r2SCAN+rVV10 predicts that the band of the umbrella of SiH3 bonded to Ge (one mode per cell) at the reacting site after the step SiH4(g) → SiH3* + H* (at the two atoms of one dimer (bare Ge and bare Ge)) on otherwise H-covered Si(001)-2×1 (2.4 nm² cell) (remark: not checked against measurements; this method's intensities are noisy on Si and Ge, and weak ones by twofold or more; the product may have lower forms) has an infrared intensity (per cell, field normal to the surface) of 140 km/mol.
DFT (PBEsol) gives the band of the rock of CH3 bonded to C (mixed with the C-C stretch of CH2 bonded to C and Si; wag of CH2 bonded to C and Si; the higher in wavenumber of 2 such; one mode per cell) at the reacting site after the step O-H* + Si(nPr)Cl3 → O-Si(nPr)Cl2* + HCl on a-SiO2 terminated by OH at an areal density of 4.1 nm⁻² (1.5 nm² cell) (remark: not checked against measurements; one small patch, and a learned potential made the glass; the product may have lower forms; rough, from few k-points) an infrared intensity (per cell, summed over both in-plane directions) of 33 km/mol.
DFT (PBEsol) gives the band of the rock of CH3 bonded to N (the 3rd highest in wavenumber of 3 such; 6 modes per cell) at the reacting site after the step O-H* + Hf(NMe2)4 → O-Hf(NMe2)3* + HNMe2 on Ge(100)-2×1 saturated with one OH and one H per dimer (OH groups aligned on one side of the row) (1.3 nm² cell) (remark: not checked against measurements; the product may have lower forms; rough, from few k-points) an infrared intensity (per cell, summed over both in-plane directions) of 15 km/mol.
DFT (PBEsol) gives the band of the umbrella of CH3 bonded to Si (mixed with the umbrella of CH3 bonded to Al and Si; 2 modes per cell) at the reacting site after the step SiMe3(NMe2) → SiMe3* + NMe2* on bare AlN(10-10) (0.9 nm² cell) (remark: not checked against measurements; the product may have lower forms) an infrared intensity (per cell, field normal to the surface) of 9.1 km/mol.
DFT (PBEsol) predicts that the band of the bend of NH bonded to two Si (the 2nd highest in wavenumber of 3 such; 3 modes per cell) on Si3N4 (amorphous, surface NH2: 4.3 nm⁻², surface NH: 4.3 nm⁻²) (1.2 nm² cell) (remark: not checked against measurements; one small patch, and a learned potential made the glass; rough, from few k-points) has an infrared intensity (per cell, summed over both in-plane directions) of 1300 km/mol.
DFT (PBEsol) gives the band of the torsion of OH bonded to Zr (3 modes per cell) on ZrO2(-111) (monoclinic, hydroxylated, terminal OH 2.3/nm², bridging OH 2.3/nm², H2O 2.3/nm²) (1.3 nm² cell) (remark: not checked against measurements) an infrared intensity (per cell, field normal to the surface) of 0.5 km/mol.
DFT (PBEsol) gives the band of the skeletal bend at Hf bonded to six O (mixed with the skeletal bend at Mo bonded to five C and O; skeletal bend at Hf bonded to seven O; one mode per cell) at the reacting site after the step Mo(CO)6 → Mo(CO)5* + CO on hydroxylated (-111)-oriented monoclinic HfO2 surface with 2.3 × 10¹⁴ terminal and 2.3 × 10¹⁴ bridging OH per cm² (1.3 nm² cell) (remark: not checked against measurements; the product may have lower forms; less sure, as it couples to atoms that were held; rough, from few k-points) an infrared intensity (per cell, summed over both in-plane directions) of 66 km/mol.
DFT (PBEsol) gives the band of the antisymmetric Ga-F stretch of F bonded to two Ga (mixed with the skeletal bend at Ga bonded to two F and three O; 4 modes per cell) on fluorinated β-Ga2O3(010), with 2.9 terminal F and 8.7 bridging F per nm² (1.4 nm² cell) (remark: not checked against measurements) an infrared intensity (per cell, field normal to the surface) of 54 km/mol.
DFT (PBEsol) gives the band of the bend of OH bonded to two Al (mixed with the rock of CH3 bonded to Si; the lower in wavenumber of 2 such; 2 modes per cell) at the reacting site after the step O-H* + SiMe2(NMe2)2 → O-SiMe2(NMe2)* + HNMe2 on α-Al2O3(0001) (hydroxylated, bridging OH: 15.3 nm⁻²) (1.4 nm² cell) (remark: not checked against measurements; the product may have lower forms; less sure, as it couples to atoms that were held) an infrared intensity (per cell, field normal to the surface) of 8.8 km/mol.
rev-vdW-DF2 gives the band of the in-plane vibration of H bonded to three Ru (the higher in wavenumber of 2 such; one mode per cell) at the reacting site after the step H2O → OH* + H* (H2O dissociates at a bond to H) on Ru(0001) (clean) (1.0 nm² cell) (remark: not checked against measurements; the product may have lower forms) an infrared intensity (per cell, field normal to the surface) of 0.0 km/mol.
rev-vdW-DF2 predicts that the band of the rock of GeH3 bonded to Si (mixed with the motion of the slab's own bonds; 4 modes per cell) at the reacting site after the step Ge2H6(g) → GeH3* + GeH3* (at the two atoms of one dimer (bare Si and bare Si)) on (2×1)-reconstructed Si0.25Ge0.75(001) surface terminated with hydrogen except at the reaction site (2.5 nm² cell) (remark: not checked against measurements; the product may have lower forms) has an infrared intensity (per cell, field normal to the surface) of 0.5 km/mol.